Within scalar-relativistic r²SCAN, an isolated pair of neutral Si and I atoms (lowest electronic state found, spin-unrestricted) is found to have a ⟨S²⟩ value at R = 1.2 Å of 0.77, a ⟨S²⟩ value at R = 1.3 Å of 0.76, a ⟨S²⟩ value at R = 1.4 Å of 0.76, a ⟨S²⟩ value at R = 1.5 Å of 0.76, a ⟨S²⟩ value at R = 1.6 Å of 0.76 and a ⟨S²⟩ value at R = 1.8 Å of 0.76.
a pair of neutral Cu and Rh atoms in vacuum (lowest-energy state found, separate α and β spatial orbitals) was studied in scalar-relativistic r²SCAN, where its ⟨S²⟩ value at R = 0.3 Å equals 0.00, its ⟨S²⟩ value at R = 0.35 Å equals 0.00, its ⟨S²⟩ value at R = 0.4 Å equals 0.00, its ⟨S²⟩ value at R = 0.45 Å equals 0.00, its ⟨S²⟩ value at R = 0.5 Å equals 0.87 and its ⟨S²⟩ value at R = 0.6 Å equals 0.00.
a pair of neutral Ne and Re atoms in vacuum (lowest-energy state found, separate α and β spatial orbitals) was studied in scalar-relativistic r²SCAN, where its ⟨S²⟩ value at R = 1.2 Å equals 3.78, its ⟨S²⟩ value at R = 1.3 Å equals 3.78, its ⟨S²⟩ value at R = 1.4 Å equals 3.78, its ⟨S²⟩ value at R = 1.5 Å equals 3.77, its ⟨S²⟩ value at R = 1.6 Å equals 3.78 and its ⟨S²⟩ value at R = 1.8 Å equals 8.79.
Within scalar-relativistic r²SCAN, a pair of neutral O and V atoms in vacuum (lowest-energy state found, separate α and β spatial orbitals) is found to have a ⟨S²⟩ value at R = 0.9 Å of 3.75, a ⟨S²⟩ value at R = 1 Å of 3.75, a ⟨S²⟩ value at R = 1.1 Å of 3.76, a ⟨S²⟩ value at R = 1.2 Å of 3.76, a ⟨S²⟩ value at R = 1.3 Å of 3.77 and a ⟨S²⟩ value at R = 1.4 Å of 3.78.
Within scalar-relativistic r²SCAN, a pair of neutral Te and Hg atoms in vacuum (lowest-energy state found, separate α and β spatial orbitals) is found to have a ⟨S²⟩ value at R = 2.6 Å of 2.01.
Within scalar-relativistic r²SCAN, an isolated pair of neutral Al and Ni atoms (lowest electronic state found, spin-unrestricted) is found to have a ⟨S²⟩ value at R = 1.8 Å of 0.76 and a ⟨S²⟩ value at R = 2 Å of 0.77.
Within scalar-relativistic r²SCAN, a pair of neutral S and Ni atoms in vacuum (lowest-energy state found, separate α and β spatial orbitals) is found to have a ⟨S²⟩ value at R = 0.2 Å of 0.60, a ⟨S²⟩ value at R = 0.25 Å of 0.00, a ⟨S²⟩ value at R = 0.3 Å of 6.01, a ⟨S²⟩ value at R = 0.35 Å of 0.00, a ⟨S²⟩ value at R = 0.4 Å of 0.00 and a ⟨S²⟩ value at R = 0.45 Å of 0.00.
a pair of neutral H and Sr atoms in vacuum (lowest-energy state found, separate α and β spatial orbitals) was studied in scalar-relativistic r²SCAN, where its ⟨S²⟩ value at R = 1.2 Å equals 0.75, its ⟨S²⟩ value at R = 1.3 Å equals 0.75, its ⟨S²⟩ value at R = 1.4 Å equals 0.75, its ⟨S²⟩ value at R = 1.5 Å equals 0.75 and its ⟨S²⟩ value at R = 1.6 Å equals 0.75.
a pair of neutral As and Te atoms in vacuum (lowest-energy state found, separate α and β spatial orbitals) was studied in scalar-relativistic r²SCAN, where its ⟨S²⟩ value at R = 0.8 Å equals 0.78, its ⟨S²⟩ value at R = 0.9 Å equals 0.77, its ⟨S²⟩ value at R = 1 Å equals 0.76, its ⟨S²⟩ value at R = 1.1 Å equals 0.76, its ⟨S²⟩ value at R = 1.2 Å equals 0.76 and its ⟨S²⟩ value at R = 1.3 Å equals 0.76.
Within scalar-relativistic r²SCAN, a pair of neutral Si and V atoms in vacuum (lowest-energy state found, separate α and β spatial orbitals) is found to have a ⟨S²⟩ value at R = 0.15 Å of 0.76, a ⟨S²⟩ value at R = 0.2 Å of 0.91, a ⟨S²⟩ value at R = 0.25 Å of 0.77, a ⟨S²⟩ value at R = 0.3 Å of 3.75, a ⟨S²⟩ value at R = 0.35 Å of 3.75 and a ⟨S²⟩ value at R = 0.4 Å of 0.76.
Within scalar-relativistic r²SCAN, a pair of neutral Ge and Mo atoms in vacuum (lowest-energy state found, separate α and β spatial orbitals) is found to have a ⟨S²⟩ value at R = 0.3 Å of 2.00, a ⟨S²⟩ value at R = 0.35 Å of 2.01, a ⟨S²⟩ value at R = 0.4 Å of 2.01, a ⟨S²⟩ value at R = 0.45 Å of 2.01, a ⟨S²⟩ value at R = 0.5 Å of 0.00 and a ⟨S²⟩ value at R = 0.6 Å of 0.00.
a pair of neutral Mn and Co atoms in vacuum (lowest-energy state found, separate α and β spatial orbitals) was studied in scalar-relativistic r²SCAN, where its ⟨S²⟩ value at R = 1.2 Å equals 2.01, its ⟨S²⟩ value at R = 1.3 Å equals 2.02, its ⟨S²⟩ value at R = 1.4 Å equals 6.07, its ⟨S²⟩ value at R = 1.5 Å equals 6.11, its ⟨S²⟩ value at R = 1.6 Å equals 6.18 and its ⟨S²⟩ value at R = 1.8 Å equals 12.12.
Within scalar-relativistic r²SCAN, a pair of neutral Cr and W atoms in vacuum (lowest-energy state found, separate α and β spatial orbitals) is found to have a ⟨S²⟩ value at R = 0.3 Å of 2.01, a ⟨S²⟩ value at R = 0.35 Å of 6.01, a ⟨S²⟩ value at R = 0.4 Å of 2.02, a ⟨S²⟩ value at R = 0.45 Å of 2.02, a ⟨S²⟩ value at R = 0.5 Å of 2.01 and a ⟨S²⟩ value at R = 0.6 Å of 2.01.
Within scalar-relativistic r²SCAN, a pair of neutral S and Cr atoms in vacuum (lowest-energy state found, separate α and β spatial orbitals) is found to have a ⟨S²⟩ value at R = 1.8 Å of 6.15 and a ⟨S²⟩ value at R = 2 Å of 6.34.
a pair of neutral Br and Y atoms in vacuum (lowest-energy state found, separate α and β spatial orbitals) was studied in scalar-relativistic r²SCAN, where its ⟨S²⟩ value at R = 0.7 Å equals 0.00, its ⟨S²⟩ value at R = 0.8 Å equals 0.00, its ⟨S²⟩ value at R = 0.9 Å equals 0.00, its ⟨S²⟩ value at R = 1 Å equals 2.00, its ⟨S²⟩ value at R = 1.1 Å equals 2.00 and its ⟨S²⟩ value at R = 1.2 Å equals 6.01.
a pair of neutral Na and Tc atoms in vacuum (lowest-energy state found, separate α and β spatial orbitals) was studied in scalar-relativistic r²SCAN, where its ⟨S²⟩ value at R = 1.8 Å equals 6.15, its ⟨S²⟩ value at R = 2 Å equals 6.17, its ⟨S²⟩ value at R = 2.2 Å equals 6.18 and its ⟨S²⟩ value at R = 2.4 Å equals 6.20.